When the reaction HfI4 → HfI3* + I* at a full inhibitor layer of pyridine (bound by pyridine → C5H4N* + ½ H2; 4.7 per nm²) on clean tungsten (110) surface (10 Pa gas pressure, 1.48 nm² cell) is calculated with transition-state theory on optB88-vdW//r2SCAN+rVV10 (remark: not checked against measurements; from a constrained structure, not a true saddle; the inhibitors move aside, over an unknown barrier; the product can fall back, so it assumes a further step that takes 1 s; with estimated vibrations), the log10 of the net rate per site in s⁻¹, ignoring competing reactions (150 °C) is -17.2, the log10 of the net rate per site in s⁻¹, ignoring competing reactions (250 °C) is -16.6 and the log10 of the net rate per site in s⁻¹, ignoring competing reactions (350 °C) is -16.3.